Calculations on the Nb–Ni antisite pair in columbite-type Nb₂NiO₆ (charge: 0) with r²SCAN+U yield a ΔE for site exchange of a nearby atom pair of 1.35 eV.